Crystal  Symmetry  Case  Theory  Median mean free path of heat carriers [nm]  Median group speed of heat-conducting phonon modes [km s⁻¹]  Median τph (heat carriers) [ps]
P₂Pd₃S₂Se₆  #164  at 300 K  r2SCAN+rVV10  38  1.4  22
EuO₂Rb  #166  at 300 K  r2SCAN  18  2.3  8.2
HfOS  #198  at 300 K  r2SCAN  56  2.4  19
NiCoP4O12  C2/c  at 600 K  r2SCAN+U  1.8  2.4  0.98
C₃N₆Y₂  #12  at 600 K  r2SCAN  17  3.5  3.9
CsIO₃  #31  at 300 K  r2SCAN  7.1  1.5  4.3
Na3RhCl6  P-31c  at 300 K  r2SCAN  16  1.7  9.0
InSbS4  Imma  at 300 K  r2SCAN  73  2.3  29
AlCuTe₄Zn₂  #121  at 600 K  r2SCAN+rVV10  100  2.1  48
S₆Sc₃Sn  #148  at 600 K  r2SCAN  33  2.8  8.7
double perovskite Sr2AlTaO6  Fm-3m  at 300 K  r2SCAN  6.7  3.7  2.4
FeNa₃S₃  #14  at 300 K  r2SCAN  10  2.2  4.2
W3MoSe8  P-6m2  at 600 K  r2SCAN+rVV10  69  2.6  23
LaO₈RbW₂  #12  at 300 K  r2SCAN  21  2.1  8.6
Ca₆MnO₈  #225  at 300 K  r2SCAN+U  45  4.3  11
BiGaNi₂Ti₂  #122  at 600 K  r2SCAN  42  2.8  12
Al₉Co₂  #14  at 600 K  r2SCAN  18  4.2  3.2
Ba₃Fe₂O₉W  #186  at 300 K  r2SCAN+U  23  2.5  7.4
Er₃F₅O₂  #62  at 300 K  r2SCAN  22  2.5  7.9
AlNbO₆Sr₂  #225  at 300 K  r2SCAN  6.5  3.7  1.9
BN  #216  at 300 K  r2SCAN  320  9.6  30
ordered Mg₀.₈Zn₀.₂Se  #160  at 300 K  r2SCAN+rVV10  69  2.3  31
Rh  -  at 600 K  r2SCAN  16  2.4  5.4
ordered Cd₀.₂Zn₀.₈S  #156  at 300 K  r2SCAN  140  2.3  60
LuMnO3  Pnma  at 300 K  r2SCAN+U  18  2.6  7.7
LaBiSnO6  P-31c  at 300 K  r2SCAN  38  2.4  14
ScRuSbO6  P42nm  at 600 K  r2SCAN  37  3.7  8.1
Be₂MgTe₃  #9  at 300 K  r2SCAN+rVV10  130  2.1  55
Cu2GaAlTe4  I-42m  at 600 K  r2SCAN+rVV10  93  2.0  44
IPaS₂  #59  at 600 K  r2SCAN+rVV10  11  1.6  7.4
SrTiSi3O9  P-6c2  at 600 K  r2SCAN  2.4  2.9  1.1
CaMn₂P₂  #164  at 600 K  r2SCAN  31  3.2  8.9